Computed values

## La2Co7 (R-3m)
r2SCAN meta-GGA results
magnetic moment: 1.07 μB per atom
lab value: La2Co7 (P63/mmc): saturation moment per atom = 0.733 μB

## monoclinic LiCoBO3 (Cc)
r2SCAN meta-GGA results
largest atomic moment: 2.40 μB
magnetisation: 0.00 T
lead of parallel spins over the best other order: -5 meV per magnetic atom

## orthorhombic C2H2N3Cl (Cmc2_1)
r2SCAN+D4 results
computed band gap: 4.21 eV

## tetragonal ordered Hf0.5Zr0.5Ni2Si2 (P4/mmm)
r2SCAN meta-GGA results
density: 7.61 g/cm³
energy above competing phases: -1 meV/atom
cohesive energy: 5.74 eV/atom
states at Fermi level: 0.48 per eV per atom

## orthorhombic LaNi5Si3 (lanthanum nickel silicide) (Cmcm)
r2SCAN meta-GGA results
formation energy: -0.70 eV per atom

## infinite-layer CaFeO2 (P4/mmm)
r2SCAN meta-GGA results
largest atomic moment: 3.26 μB
magnetisation: 0.00 T
lead of parallel spins over the best other order: -84 meV per magnetic atom

## monoclinic Ac2NiPdO6 (actinium nickel palladium oxide) (P2_1/c)
r2SCAN+U results
volume: 12.8 Å³ per atom

## monoclinic Rb3(OH)3·2H2O (Cm)
r2SCAN+rVV10 results
volume: 12.5 Å³ per atom